Calculated properties

Within r2SCAN+rVV10, a (20$\bar{1}$) slab of monoclinic Ga$_3$Te$_2$S (C2/m, monoclinic) is found to have a surface energy of 0.1 J/m2.
Within DFT-r2SCAN, a (100) slab of orthorhombic ThOs$_2$P$_2$ (Pnma, orthorhombic) is found to have a surface energy of 1.6 J/m2.
The (0001) surface of K4Li3Tl2Ga3F18 (P-3m1) was studied in DFT-r2SCAN, where its surface energy equals 0.4 J/m2.
Within DFT-r2SCAN, a (0001) slab of hexagonal Hf$_5$GaGe$_3$ (P6$_3$/mcm, hexagonal) is found to have a surface energy of 1.7 J/m2.